Calculated properties

MgGa2Se2S2 (R-3m) | r²SCAN+rVV10 | density-of-states mass of the electrons: 0.18 mₑ | density-of-states mass of the holes: 6.26 mₑ | electrons' least distance to the next band, among the states near their edge: 0.61 eV | electron mass in the lightest direction: 0.15 mₑ | electron mass in the heaviest direction: 0.33 mₑ | distance from the electrons' edge to the other spin's: 0.00 eV
InSbTe3 (R3m, no. 160) | r²SCAN+rVV10 | density-of-states mass of the electrons: 0.47 mₑ | density-of-states mass of the holes: 2.95 mₑ | electrons' least distance to the next band, among the states near their edge: 1.16 eV | electron mass in the lightest direction: 0.17 mₑ | electron mass in the heaviest direction: 0.24 mₑ | distance from the electrons' edge to the other spin's: 0.00 eV
Al2InN3 (Cmc2_1, no. 36) | r2SCAN meta-GGA | density-of-states mass of the electrons: 0.28 mₑ | density-of-states mass of the holes: 2.12 mₑ | electrons' least distance to the next band, among the states near their edge: 2.28 eV | electron mass in the lightest direction: 0.28 mₑ | electron mass in the heaviest direction: 0.29 mₑ | distance from the electrons' edge to the other spin's: 0.00 eV
CdMg2O3 (P-3m1, no. 164) | r²SCAN+rVV10 | density-of-states mass of the electrons: 0.33 mₑ | density-of-states mass of the holes: 6.56 mₑ | electrons' least distance to the next band, among the states near their edge: 3.98 eV | electron mass in the lightest direction: 0.31 mₑ | electron mass in the heaviest direction: 0.35 mₑ | distance from the electrons' edge to the other spin's: 0.00 eV
CaAl2Se2S2 (R-3m) | r²SCAN+rVV10 | density-of-states mass of the electrons: 0.25 mₑ | density-of-states mass of the holes: 3.62 mₑ | electrons' least distance to the next band, among the states near their edge: 0.34 eV | electron mass in the lightest direction: 0.19 mₑ | electron mass in the heaviest direction: 0.49 mₑ | distance from the electrons' edge to the other spin's: 0.00 eV
lutetium oxysulfide (P-3m1, no. 164) | r2SCAN meta-GGA | density-of-states mass of the electrons: 1.16 mₑ | density-of-states mass of the holes: 2.95 mₑ | electrons' least distance to the next band, among the states near their edge: 1.48 eV | electron mass in the lightest direction: 0.62 mₑ | electron mass in the heaviest direction: 0.78 mₑ | distance from the electrons' edge to the other spin's: 0.00 eV
MoY2Te3O12 (Pnma, no. 62) | r²SCAN+rVV10 | density-of-states mass of the electrons: 3.52 mₑ | density-of-states mass of the holes: 3.66 mₑ | electrons' least distance to the next band, among the states near their edge: 0.00 eV | electron mass in the lightest direction: 0.99 mₑ | electron mass in the heaviest direction: 44.16 mₑ | distance from the electrons' edge to the other spin's: 0.00 eV
germanium diselenide (I-42d, no. 122) | a calculation of effective masses (r²SCAN on HSE06's structure, without spin-orbit coupling) | density-of-states mass of the electrons: 1.37 mₑ | density-of-states mass of the holes: 0.89 mₑ | mean hole mass: 0.87 mₑ | electrons' least distance to the next band, among the states near their edge: 0.00 eV | electron mass in the lightest direction: 0.72 mₑ | electron mass in the heaviest direction: 1.10 mₑ
CdClF (R-3m, no. 166) | r²SCAN+rVV10 | density-of-states mass of the electrons: 0.40 mₑ | density-of-states mass of the holes: 7.19 mₑ | electrons' least distance to the next band, among the states near their edge: 2.13 eV | electron mass in the lightest direction: 0.41 mₑ | electron mass in the heaviest direction: 0.43 mₑ | distance from the electrons' edge to the other spin's: 0.00 eV
MgBe2Se3 (Cmc21) | a calculation of effective masses (r²SCAN on HSE06's structure, without spin-orbit coupling) | density-of-states mass of the electrons: 1.54 mₑ | density-of-states mass of the holes: 1.49 mₑ | mean hole mass: 1.07 mₑ | electrons' least distance to the next band, among the states near their edge: 0.08 eV | electron mass in the lightest direction: 0.36 mₑ | electron mass in the heaviest direction: 0.90 mₑ
AlScCO (P6_3mc, no. 186) | r²SCAN, without spin-orbit coupling, at 300 K | density-of-states mass of the electrons: 1.98 mₑ | density-of-states mass of the holes: 1.85 mₑ
BeCa2N2 (I4/mmm, no. 139) | r2SCAN meta-GGA | density-of-states mass of the electrons: 0.36 mₑ | density-of-states mass of the holes: 2.99 mₑ | electrons' least distance to the next band, among the states near their edge: 1.47 eV | electron mass in the lightest direction: 0.28 mₑ | electron mass in the heaviest direction: 0.43 mₑ | distance from the electrons' edge to the other spin's: 0.00 eV
Sn3TiO8 (Immm, no. 71) | a calculation of effective masses (r²SCAN on HSE06's structure, without spin-orbit coupling) | density-of-states mass of the electrons: 1.45 mₑ | density-of-states mass of the holes: 1.62 mₑ | mean hole mass: 1.67 mₑ | electrons' least distance to the next band, among the states near their edge: 0.45 eV | electron mass in the lightest direction: 0.80 mₑ | electron mass in the heaviest direction: 2.34 mₑ
gallium(II) sulfide (R3m, no. 160) | a calculation of effective masses (r²SCAN on HSE06+D3's structure, without spin-orbit coupling) | density-of-states mass of the electrons: 1.28 mₑ | density-of-states mass of the holes: 0.90 mₑ | mean hole mass: 0.48 mₑ | electrons' least distance to the next band, among the states near their edge: 0.65 eV | electron mass in the lightest direction: 0.42 mₑ | electron mass in the heaviest direction: 0.51 mₑ
K3I2Br (P-3m1, no. 164) | r2SCAN meta-GGA | density-of-states mass of the electrons: 0.37 mₑ | density-of-states mass of the holes: 4.47 mₑ | electrons' least distance to the next band, among the states near their edge: 1.20 eV | electron mass in the lightest direction: 0.37 mₑ | electron mass in the heaviest direction: 0.38 mₑ | distance from the electrons' edge to the other spin's: 0.00 eV
cubic Rb2GeF6 (Fm-3m) | a calculation of effective masses (r²SCAN on HSE06's structure, without spin-orbit coupling) | density-of-states mass of the electrons: 0.61 mₑ | density-of-states mass of the holes: 35.33 mₑ | mean hole mass: 19.78 mₑ | electrons' least distance to the next band, among the states near their edge: 3.34 eV | electron mass in the lightest direction: 0.62 mₑ | electron mass in the heaviest direction: 0.62 mₑ